Calculated properties

formula & symmetry & functional & result \\
\hline
GePdPt & #189 & r2SCAN meta-GGA & Pt–Ge nearest-neighbor distance 2.44 Å; Pd–Ge nearest-neighbor distance 2.61 Å \\
Sr3GeO5 & P-43m & r2SCAN meta-GGA & occupation n_4s per Ge atom 0.5; DOS-weighted average of E − E_VBM over occupied Ge 4s states -7.04 eV; occupation n_4p per Ge atom 1.0; DOS-weighted average of E − E_VBM over occupied Ge 4p states -4.33 eV; occupation n_2p per O atom 5.2; DOS-weighted average of E − E_VBM over occupied O 2p states -2.31 eV \\
PuRa2S6 & #137 & r2SCAN+rVV10 & Ra-site V_zz 15.0 ×10²¹ V/m²; η_Q(Ra) 0.31 \\
Ba3LiO6Ru & #167 & r2SCAN shifted to the HSE06 gap & E_onset (direct absorption, α = 1/μm) 2.91 eV; calculated blueshift of the absorption onset from the bandgap 0.00 eV; E_onset (direct absorption, α = 10/μm) 3.00 eV; direct-transition absorption coefficient α(589 nm) 0.00 per μm; ideal solar cell efficiency η (thickness L = 0.5 μm, direct absorption) 4.4 % \\
SrCa3Br8 & R-3m & r2SCAN+rVV10 shifted to the HSE06 gap & RI (long-wavelength limit) 1.75; high-frequency dielectric constant 3.08; refractive index at 589 nm 1.78; optical anisotropy Δn in the long-wavelength limit 0.029; optical birefringence at 589 nm 0.031; Abbe number V_d 36 \\
LuN2Sc & #166 & HSE06 hybrid DFT & calculated electronic band gap 0.83 eV \\
C2K2Pt & #164 & r2SCAN meta-GGA & shear modulus μ 19.7 GPa; elastic modulus 51.4 GPa; ν 0.30; ρ_calc 4.16 g/cc; bulk modulus (K) 29.6 GPa; A^U 15 \\
Li2CrO2F & P-3m1 & r2SCAN+U & atomic volume 8.5 Å3/atom \\